First-principles data

Compound & Space group & System & Theory & Electron affinity [eV] \\
\hline
(110)-oriented Bi$_{2}$GeO$_{5}$ surface & Cmc2$_{1}$, #36 & terminated by Bi over O and O, from the bulk band edges & HSE & 1.88 \\
In2GaAs3 & I-4m2 & (116) surface, ending in In2GaAs3 over In2GaAs3, from the bulk band edges & HSE & 4.58 \\
(110)-oriented tetragonal perovskite strontium stannate surface & - & terminated by Sr$_{2}$O$_{2}$ over O, from the bulk band edges & r²SCAN & 2.15 \\
(001)-oriented OsSbS surface & P2$_{1}$/c, #14 & terminated by Sb over S, from the bulk band edges & HSE & 3.24 \\